Calculated properties

Within r²SCAN+rVV10, Cs2Ag2F9 [C2/m] is found to have a volume of 18.1 Å³ per atom. Ag2MgO2 [#92] was studied in hybrid DFT (HSE06), where its volume equals 14.4 Å³ per atom. CuHgTeBr [#51] was studied in r²SCAN+rVV10, where its volume equals 28.5 Å³ per atom. Li3Lu [#194] was studied in DFT (r2SCAN), where its volume equals 22.6 Å³ per atom. Within DFT (r2SCAN), IrB2 [#225] is found to have a volume of 10.6 Å³ per atom. Within DFT (PBE), PrOsSi3 [#107] is found to have a volume of 18.2 Å³ per atom. Within DFT (r2SCAN), PaHO2 [P63/mmc] is found to have a volume of 10.5 Å³ per atom. GdCu4Ag [#216] was studied in DFT (r2SCAN), where its volume equals 15.0 Å³ per atom. Within r²SCAN+rVV10, TiAs2S5 [#5] is found to have a volume of 21.6 Å³ per atom. Within r²SCANh, LiBaNbSe4 [I222] is found to have a volume of 30.3 Å³ per atom. Within r²SCAN+rVV10, FeCrO3 [#62] is found to have a volume of 10.6 Å³ per atom. Ta4ReOs3 [#229] was studied in DFT (PBE), where its volume equals 16.2 Å³ per atom.